Calculated properties

Crystal, Symmetry, Case, Theory, Remark, Mean electron mass [electron masses]
InBN2, P3m1, -, PBEsol, -, 0.18
sarcopside-type Ni₃P₂O₈, #14, [010] axis strained uniaxially by +1%, PBEsol, doubtful, 3.30
ZnGa₆SiN₈, #111, +3.6% [110]/[001] shear strain, mBJ, -, 0.25
ordered Sn₀.₂₅Si₀.₇₅O₂, #5, -, r2SCAN, -, 0.74